First-principles data

| Formula | Symmetry | Case | Theory | Remark | Result |
|---|---|---|---|---|---|
| Mg2ScCd | I4/mmm | - | PBEsol | - | formation energy -0.16 eV per atom |
| Sr2Zn3Ga5 | P-4m2 | neutral Zn vacancy (4-fold site), 30-atom cell, from the pure elements | LDA | doubtful: it includes the strain energy of another functional's geometry | formation energy 1.19 eV |
| Heusler GaCo$_{2}$Fe | - | Ru-for-Fe substitution, sublattice concentration 1/8 | PBEsol | - | substitution energy 1.11 eV |
| TlLi$_{3}$ | Fm$\bar{3}$m, cubic | neutral Li vacancy (next to 4 Li and 4 Tl), 32-atom simulation cell, Li-rich chemical potentials | HSE06 | doubtful: it includes the strain energy of another functional's geometry | formation energy 1.00 eV |
| Hf2ZrTiS8 | Pm | - | vdW-DF2 | doubtful: it includes the strain energy of another functional's geometry | formation energy -1.75 eV per atom |
| CuRbTe$_{3}$(001) | C2/c, monoclinic | 7.7-Å-thick slab | HSE06 | - | electron affinity 4.44 eV |
| AlAg$_{7}$ | Fm$\bar{3}$m, cubic | Si-for-Al substitution, sublattice concentration 1/4 | r2SCAN+SOC | - | density of states within about 0.4 eV of the Fermi level 0.232 states/eV per atom |
| Hf3Zr4TaN8 | P3m1 | - | HSE06 | doubtful: it includes the strain energy of another functional's geometry | formation energy -1.77 eV per atom |
| In3B2PAs4 | Imm2 | (100) surface, 7.6 Å film | HSE06 | doubtful: it includes the strain energy of another functional's geometry | surface energy 0.39 J/m² |
| ordered GaTe$_{0.5}$S$_{0.5}$ | C2/m, monoclinic | free-standing 2D crystal, thickness 1 layer | MGGAC | - | ionization energy 6.18 eV |
| Ga$_{2}$CuSc | Cmcm, orthorhombic | - | PBEsol | - | calculated band gap 0.00 eV |
| TlHBr$_{2}$(100) | I4/mcm, tetragonal | 11.0-Å-thick slab | HSE06 | doubtful: the reference from which the result counts may be unsound | surface energy 0.05 J/m² |
| PtAu2 | P-3m1 | (11-20) surface, 7.1 Å film | r²SCAN | - | mean distance to the nearest neighbour 2.738 Å; distance between the film's outermost nuclei 5.731 Å; shortest distance between two atoms 2.589 Å |
| orthorhombic ordered In0.6Ga0.2Al0.2Sb(100) | Imm2 | 9.0 Å thick layer | LDA | - | ionization energy 4.67 eV |
| Sc6Sb2P | P-62m | - | r2SCAN+D3(BJ)-ATM | - | formation energy -1.02 eV per atom |
| Ga$_{2}$Y$_{2}$Se | R$\bar{3}$m, rhombohedral | - | HSEsol | - | density of states within about 0.4 eV of the Fermi level 0.187 states/eV per atom |
| Sn$_{3}$HfS$_{5}$Se$_{3}$ | Pm, monoclinic | free-standing 2D crystal, thickness 1 layer | PET-MAD-S 1.6+D3(BJ) (machine-learned potential) | - | formation energy -0.74 eV per atom |
| In2Al2AsSb3 | P1 | - | HSE06 | - | formation energy -0.28 eV per atom |
| BiTb$_{2}$O$_{2}$(100) | I4/mmm, tetragonal | 5.8-Å-thick slab | PET-OMat-S (machine-learned potential) | - | surface energy 0.86 J/m² |
| Pd8ZnIn2 | C2/m | (110) surface, 11.7 Å film | PBEsol | - | work function 4.58 eV |
| AgK$_{3}$F$_{4}$ | P6$_{3}$/mmc, hexagonal | - | optPBE-vdW | doubtful: it includes the strain energy of another functional's geometry | energy of mixing from AgF and KF in the P63/mmc structure 16.27 meV/atom |
| RhCo3 | P63/mmc | (0001) surface, 8.1 Å film | MS-PBEl | - | magnetic moment 1.64 μB per atom |
| Ga$_{3}$InTeSe$_{3}$ | P3m1, trigonal | I-for-Se substitution (site 2 of 3), sublattice concentration 1/12 | r2SCAN+rVV10 | doubtful | calculated widest gap near the Fermi level 0.569 eV |
| copper antimony disulfide (CuSbS$_{2}$) | P$\bar{1}$, triclinic | neutral S vacancy (3-fold site), relative to the pure elements, supercell of 32 atoms | r2SCAN+D3(BJ)-ATM | - | formation energy 2.17 eV |